ωB97X-D3(BJ) predicts that the reactant complex of the gas-phase protolysis NbH3Cp2 + HCOOH → NbH2(HCOO)Cp2 + H2 (singlet) has a Nb-H bond length (bond that breaks during the reaction) of 1.74 Å, a Mayer bond order (MBO) of the Nb–H bond cleaved during the reaction of 0.81, a H-O bond length (bond that breaks during the reaction) of 1.00 Å, a Mayer bond order (MBO) of the H–O bond cleaved during the reaction of 0.86, a r_Nb–O (bond formed during the reaction) of 3.95 Å and a bond order (Mayer) of the Nb–O bond formed on going from reactants to products of 0.00.